Cu2InGaS4 in I-4 | WC | calculated smallest direct gap 0.333 eV
Ge5SiN8 in R-3m, rhombohedral, +1% biaxial strain in the (10-10) plane | mBJ | calculated smallest direct gap 3.334 eV
PbMgFeH6 in F-43m, cubic, at 4 GPa | HSEsol | calculated smallest direct gap 2.343 eV
CuAu-I-type PtMn | LDA (remark: not the ground state; doubtful: it relaxed to a cell whose proportions differ from the given one's by over 8%) | net magnetic moment 1.0 μB per atom
Fe2SbTe in P-6m2, hexagonal, -0.8% uniaxial strain along [0001] | r²SCAN | density of states within about 0.2 eV of the Fermi level 0.862 states/eV per atom | mean Fermi velocity 2.850 10⁵ m/s | spin polarisation near the Fermi level -34.80 % | largest spin moment on one atom 1.900 μB
GeSiO4 in P2_1/c, monoclinic, +1.5% uniaxial strain along [001] | GGA-PBEsol | lattice constant a 5.140 Å | lattice constant b 4.288 Å | lattice constant c 5.195 Å | density 5.255 g/cm³ | mean distance to the nearest neighbour 1.791 Å | shortest distance from Si to its first shell of neighbours 1.757 Å
YInN2 in P4/mmm, tetragonal | WC | calculated band gap 0.0 eV
HfTaTiSi6 in P2, monoclinic | SCAN (remark: doubtful: it includes the strain energy of another functional's geometry) | formation energy -0.5 eV per atom
MoS3, freestanding sheet | HSE | ionization potential 6.5 eV
Ga3PAs2 in Cc, monoclinic, +2.25% biaxial strain in the (010) plane | r²SCAN | mean electron effective mass 0.06 electron masses
Co2PtNiSi4 in Pm, monoclinic, at 6 GPa | GGA-PBEsol | volume 12 Å³ per atom
Ge3SnI8 in P3m1, trigonal | optB88-vdW | volume 38 Å³ per atom
TiHfCN in R3m, rhombohedral, -1% uniaxial strain along [11-20] | GGA-PBE | calculated band gap 0.0 eV
CuHfTiSb3 in Pmm2, orthorhombic | PET-OMat-S (machine-learned potential) | bulk modulus 91 GPa
ScInN2 in P-3m1, trigonal, +2.4% uniaxial strain along [0001] | GGA-PBE (remark: without LO-TO splitting) | highest zone-center phonon frequency 598 cm⁻¹
Nb3Al in Pm-3n, cubic, on the lattice of Nb3Pb | revPBE (remark: doubtful: the average over energy may be far from the value at the Fermi level itself, and can even change the other way) | density of states within about 0.2 eV of the Fermi level 1.782 states/eV per atom